We ran r²SCAN on r²SCAN+rVV10 geometries on a surface Zn atom (bonded to 3 O, and to F of the adsorbate; 1.6 Å below the adsorbate-free surface's top heavy atom) beside intact adsorbed BF3 on bare non-crystalline InGaZnO₄ (surface coverage 0.86 nm⁻²) (remark: one small patch, and a learned potential made the glass) and found that its Zn Bader charge (ground state) is 1.35 e and its Bader charge of Zn with the core hole (hole charge included) is 1.95 e.